Calculated properties

Crystal  Space group  Theory  Remark  Formation energy [eV per atom]
MnZn5Te6  P3m1  PBEsol  doubtful: it includes the strain energy of another functional's geometry  -0.29
Ga₃In₂PSb₄  R3m, no. 160  PBE  -  -0.11